Calculations on a surface Ni atom (bonded to 4 Si, and to N of the adsorbate; 0.4 Å above the adsorbate-free surface's top heavy atom) beside intact adsorbed HfCp(NMe2)3 on clean NiSi(010) (Pnma setting, b the shortest axis) (adsorbed at a surface density of 0.44 × 10¹⁴ per cm²) with RPBE ΔSCF on r2SCAN+rVV10 geometries (remark: its lab check passed, but had no case like this; the thin slab distorts; the surface is metastable, as it has a lower form) yield a core-level Ni 2p3/2 binding-energy shift (relative to the substrate's own line) of -0.67 eV.

With r2SCAN ΔSCF on r2SCAN+rVV10 geometries, we obtain for a Ni atom (bonded to 4 C, and to 2 Al and 2 Ru of the surface) of intact adsorbed NiCp2 on bare (110) face of RuAl (adsorbed at a surface density of 1.00 × 10¹⁴ per cm²) (remark: not checked against measurements; partly dissociated, with a bond stretched by over 18%; less sure for a transition metal in a compound) a core-level Ni 2p3/2 binding-energy shift (relative to Ni bonded to 4 C in gaseous Ni(CO)4, after adding the adsorbate-free surface's work function) of -4.58 eV, an initial-state part of the Ni 2p3/2 shift (relative to Ni bonded to 4 C in gaseous Ni(CO)4, after adding the adsorbate-free surface's work function) of -1.94 eV and a final-state (screening) part of the Ni 2p3/2 shift (relative to Ni bonded to 4 C in gaseous Ni(CO)4, after adding the adsorbate-free surface's work function) of -2.64 eV.